DFT results

amorphous SiO2 with 4.1 OH per nm², reaction [C4H9O3P]H* + Hf(NEtMe)4 → [C4H9O3P]Hf(NEtMe)3* + HNEtMe (Hf(NEtMe)4 = tetrakis(ethylmethylamido)hafnium) at a full inhibitor layer of butylphosphonic acid (bound by BuPO3H2 + OH* → PC4H10O3* + H2O; 3.4 per nm²), 1.45 nm² cell, gas at 10 Pa by transition-state theory on HSE06-D3(BJ)//r2SCAN+rVV10 (remark: not checked against measurements; from a constrained structure, not a true saddle; one patch of a glass that a learned potential made; the slab has a lower form; the top may be a constrained point on the way into the layer; with estimated vibrations) => Arrhenius activation energy of the reaction from the adsorbed state (250 °C) 0.83 eV, log10 of the rate constant of the reaction from the adsorbed state in s⁻¹ (250 °C) 1.1, log10 of the reaction probability per collision (250 °C) -10.7